DFT results

Within harmonic transition-state theory on rev-vdW-DF2, the reaction Ir(cod)(Cp)* + O* → Ir(cyclo[CCH2CH2CHCHCH2CH2CH])(Cp)* + OH* on Ir(111) (cod: 1,5-cyclooctadiene) (remark: this method missed its lab check on barriers; a lower path, on which other bonds change too, may exist) is found to have a log10 of the forward rate constant in s⁻¹ (200 °C, per site at unit coverages) of 6.3, a log10 of the forward rate constant in s⁻¹ (300 °C, per site at unit coverages) of 7.5, a log10 of the forward rate constant in s⁻¹ (400 °C, per site at unit coverages) of 8.4 and a log10 of the backward rate constant in s⁻¹ (300 °C, per site at unit coverages) of -12.0.
Within harmonic transition-state theory on rev-vdW-DF2, the reaction cyclo[CH(Si)CHCHCHCH]* → (Cp)* + Si* on Co/Si-terminated CoSi(100) (remark: this method missed its lab check on barriers) is found to have a log10 of the forward rate constant in s⁻¹ (200 °C) of 9.9, a log10 of the forward rate constant in s⁻¹ (300 °C) of 10.6, a log10 of the forward rate constant in s⁻¹ (400 °C) of 11.0 and a log10 of the backward rate constant in s⁻¹ (300 °C, per site at unit coverages) of 9.7.
Within harmonic transition-state theory on r2SCAN+rVV10//rev-vdW-DF2, the reaction Si(CH3)2* → SiCH3* + CH3* on Mo(110) (remark: the same calculation in rev-vdW-DF2 missed its lab check on barriers) is found to have a log10 of the forward rate constant in s⁻¹ (200 °C) of 10.5, a log10 of the forward rate constant in s⁻¹ (300 °C) of 10.9, a log10 of the forward rate constant in s⁻¹ (400 °C) of 11.2 and a log10 of the backward rate constant in s⁻¹ (300 °C, per site at unit coverages) of 1.9.
Within harmonic transition-state theory on optB88-vdW//rev-vdW-DF2, the dissociation of Ru(TMM)(CO)₃* into Ru(CO)₃* and TMM* on Ru(0001) (tmm: trimethylenemethane) (remark: the same calculation in rev-vdW-DF2 missed its lab check on barriers; DFT didn't follow the whole path) is found to have a log10 of the forward rate constant in s⁻¹ (200 °C) of 7.6, a log10 of the forward rate constant in s⁻¹ (300 °C) of 8.4, a log10 of the forward rate constant in s⁻¹ (400 °C) of 9.0, a log10 of the backward rate constant in s⁻¹ (300 °C, per site at unit coverages) of -1.2 and a log10 of the reaction probability per collision from the gas (300 °C) of 0.0.
Within harmonic transition-state theory on r2SCAN+rVV10//rev-vdW-DF2, cyclo[C(CH₂CH₃)(SiH₃)CHCHCHCH](ads) → cyclo[C(CH₂CH₃)(SiH₂)CHCHCHCH](ads) + H(ads) on the mixed Ru/Si-terminated (110) surface of CsCl-structured RuSi (remark: the same calculation in rev-vdW-DF2 missed its lab check on barriers; it probably has a faster way to split) is found to have a log10 of the forward rate constant in s⁻¹ (200 °C) of 10.3, a log10 of the forward rate constant in s⁻¹ (300 °C) of 10.9, a log10 of the forward rate constant in s⁻¹ (400 °C) of 11.3, a log10 of the backward rate constant in s⁻¹ (300 °C, per site at unit coverages) of 10.1 and a log10 of the reaction probability per collision from the gas (300 °C) of 0.0.
Within harmonic transition-state theory on optB88-vdW//rev-vdW-DF2, the surface reaction RhH(CO)₂_ads → Rh(CO)₂_ads + H_ads on single-crystal Rh(111) (remark: the same calculation in rev-vdW-DF2 missed its lab check on barriers) is found to have a log10 of the forward rate constant in s⁻¹ (200 °C) of 11.7, a log10 of the forward rate constant in s⁻¹ (300 °C) of 12.1, a log10 of the forward rate constant in s⁻¹ (400 °C) of 12.3 and a log10 of the backward rate constant in s⁻¹ (300 °C, per site at unit coverages) of 11.0.
Within harmonic transition-state theory on optB88-vdW//rev-vdW-DF2, CF₃C(O)₂CHC(CF₃)O(ads) → CHC(CF₃)O(ads) + CF₃C(O)O(ads) on Cu(111) (remark: the same calculation in rev-vdW-DF2 missed its lab check on barriers) is found to have a log10 of the forward rate constant in s⁻¹ (200 °C) of 5.8, a log10 of the forward rate constant in s⁻¹ (300 °C) of 7.2, a log10 of the forward rate constant in s⁻¹ (400 °C) of 8.1 and a log10 of the backward rate constant in s⁻¹ (300 °C, per site at unit coverages) of 2.6.
Within harmonic transition-state theory on rev-vdW-DF2, splitting of chemisorbed C₂H₄ into adsorbed CH₂CH and a hydrogen adatom on Si-terminated NbSi₂(10-12) (remark: this method missed its lab check on barriers) is found to have a log10 of the forward rate constant in s⁻¹ (200 °C) of 5.5, a log10 of the forward rate constant in s⁻¹ (300 °C) of 6.9, a log10 of the forward rate constant in s⁻¹ (400 °C) of 7.9, a log10 of the backward rate constant in s⁻¹ (300 °C, per site at unit coverages) of 4.3 and a log10 of the reaction probability per collision from the gas (300 °C) of -0.6.